Crystal, Symmetry, System, Theory, Average isomer shift relative to InSb [mm/s]
MnSb4S7, C2/m, 121Sb Mössbauer spectrum, r²SCAN+rVV10, -7.01
La4Sb2PSe, P2/m, 121Sb Mössbauer spectrum, r²SCAN+rVV10, 1.09
Sr2Ir3PtSb4, P-4m2, Mössbauer hyperfine parameters of 121Sb, r2SCAN meta-GGA, 1.88
Hf2GeSb3, P-4m2, 121Sb Mössbauer spectrum, r2SCAN meta-GGA, 0.57
Sr3Pd4Sb4, Immm, Mössbauer hyperfine parameters of 121Sb, r²SCAN+rVV10, 1.29
Nd3Pt7Sb4, C2/m, Mössbauer hyperfine parameters of 121Sb, r2SCAN meta-GGA, 1.35
Sr2RhCu3Sb4, P-4m2, 121Sb Mössbauer spectrum, r2SCAN meta-GGA, 0.28
Ba2Pd4BiSb3, P-4m2, Mössbauer hyperfine parameters of 121Sb, r²SCAN+rVV10, 0.62
Co3Sb4O6F6, R3, 121Sb Mössbauer spectrum, r2SCAN meta-GGA, -4.78
BaRhCuSb2, P4/nmm, Mössbauer hyperfine parameters of 121Sb, r2SCAN meta-GGA, 0.95
KSb2, C2/m, Mössbauer hyperfine parameters of 121Sb, r²SCAN+rVV10, -1.43
PdSb4, P21/c, Mössbauer hyperfine parameters of 121Sb, r²SCAN+rVV10, -1.94
CaSb2O4, C2/m, Mössbauer hyperfine parameters of 121Sb, r²SCAN+rVV10, -2.23
Pd20Sb7, R-3, Mössbauer hyperfine parameters of 121Sb, r2SCAN meta-GGA, 1.84
Rb2K2Sb2O5, Cm, Mössbauer hyperfine parameters of 121Sb, r2SCAN meta-GGA, 0.54
Sn8Sb4Te3, C2/m, Mössbauer hyperfine parameters of 121Sb, r²SCAN+rVV10, -0.96
BiSbAs, Cm, Mössbauer hyperfine parameters of 121Sb, r²SCAN+rVV10, -2.52
Sb3Te, Pmm2, 121Sb Mössbauer spectrum, r²SCAN+rVV10, -3.26
Li3MnSb4O12, P1, Mössbauer hyperfine parameters of 121Sb, r2SCAN meta-GGA, 5.22
Ba2Pd4InSb3, P-4m2, 121Sb Mössbauer spectrum, r2SCAN meta-GGA, 0.80
Sc8BiSb5, I-4, 121Sb Mössbauer spectrum, r2SCAN meta-GGA, 1.61
Mn7Sb10O18Br8, P-1, Mössbauer hyperfine parameters of 121Sb, r²SCAN+rVV10, -4.09
RbCuSb2Se4·H2O, Pnma, 121Sb Mössbauer spectrum, r2SCAN meta-GGA, -5.95
BaNiSb2, Fmm2, 121Sb Mössbauer spectrum, r²SCAN+rVV10, -0.06
Li2Sb4S7, P-1, Mössbauer hyperfine parameters of 121Sb, r²SCAN+rVV10, -5.67
Sr11InSb9, Iba2, Mössbauer hyperfine parameters of 121Sb, r²SCAN+rVV10, 0.88
Ca2MgSb2, Cmc21, 121Sb Mössbauer spectrum, r²SCAN+rVV10, 1.45
UAuSb2, P4/nmm, Mössbauer hyperfine parameters of 121Sb, r2SCAN meta-GGA, -0.28
Ta3Nb3Sb2, Pmm2, Mössbauer hyperfine parameters of 121Sb, r2SCAN meta-GGA, 3.56
LaUCd2Sb2O2, P4mm, 121Sb Mössbauer spectrum, r2SCAN meta-GGA, 0.35
Sr3Ir2Sb3, Cmcm, 121Sb Mössbauer spectrum, r²SCAN+rVV10, 1.21
Ca2ZnSb2, P21/c, Mössbauer hyperfine parameters of 121Sb, r²SCAN+rVV10, 1.23